First-principles data

PBE+D3(BJ) gives an ultrathin sheet of MoSe4Ta (Cm) (1 layer thick) a cleavage energy of 0.61 J m-2. BLYP predicts that a sheet of HfZrSn2N4Cl4 has an E_f of -0.93 eV/atom. DFT-PBEsol predicts that the (100) alpha-Pt2Si surface (slab thickness = 9.8 Å) has an electron work function of 5.30 eV. In experiments on Pt2Si (I4/mmm), the work function is 5.6 eV (approximate mid-value of reported values). vdW-DF-C09 predicts that the point defect Te_I (site 1 of 2) in I3P3Sc8 (P-1) (substituted fraction x = 1/6) has a near-Fermi-level density of states (DOS, window half-width ≈ 0.4 eV) of 0.768 states/eV per atom. DFT-HSE06 gives MgO3Ti (C2/m) a computed largest eigenvalue gap in the neighborhood of the Fermi level of 4.493 eV and a computed occupied-unoccupied gap of 4.493 eV. In the lab, MgO3Ti (R-3) shows a band gap of 3.7 eV (298 K). rev-vdW-DF2 gives the point defect Zn_Cd in CdCl2 (C2/m) (substituted fraction x = 1/12) a lattice parameter along the a axis of 6.635 Å, a lattice parameter b of 3.831 Å, a length of lattice vector c of 6.211 Å, an avg. dopant–NN distance (6 neighbors) of 2.503 Å and a change in cell volume per atom of -1.237 %. PW91 predicts that a sheet of Sb2Te3 (under -0.5% of biaxial strain in its plane) has a VBM depth below vacuum of 4.67 eV. PET-MAD-S 1.6 (machine-learned potential) predicts that the neutral point defect Sn_Ge (site 4 of 5) in Ge5Si4Sn (Cm) (30-atom supercell, referenced to the pure elements) has a formation enthalpy of 0.48 eV. DFT-PBEsol predicts that the point defect Cd_Li in AuLiSn2 (P-3m1) (substituted fraction x = 1/9) has a near-Fermi-level density of states (DOS, window half-width ≈ 0.4 eV) of 0.344 states/eV per atom. DFT-PBEsol predicts that an ultrathin sheet of GaInO2 (remark: doubtful) has an electron work function of 4.52 eV. DFT-PBE predicts that the (001) PdSi surface (P213) (slab thickness = 7.3 Å) has a near-Fermi-level density of states (DOS, window half-width ≈ 0.2 eV) of 0.330 states/eV per atom. DFT-PBE predicts that NbO5V (Pmn21) has a volume of 13.6 Å³ per atom. DFT-PBE predicts that B8CrW (C2/m) has a lattice parameter along the a axis of 7.474 Å, a lattice parameter b of 2.926 Å, a length of lattice vector c of 7.444 Å and an angle between the a and c axes of the conventional cell of 98.37 degrees. revPBE gives the (11-20) GaInN4Y2 surface (R-3m) (slab thickness = 8.4 Å) an electron affinity (EA) of 2.49 eV. DFT-PBEsol gives the (010) FeNiSi2 surface (Pmn21) (slab thickness = 5.3 Å) (remark: doubtful) a ⟨d_NN⟩ of 2.287 Å, an extent of the slab's atomic coordinates along the surface normal of 4.538 Å and a minimum nearest-neighbour distance of 2.283 Å. DFT-PBE predicts that Br3ClK4 (Im-3m) has a longitudinal wave velocity of the polycrystalline aggregate of 3.154 km s⁻¹, a polycrystalline transverse sound velocity of 1.706 km s⁻¹ and a Debye temperature Θ_D from the average sound velocity of 178.7 K.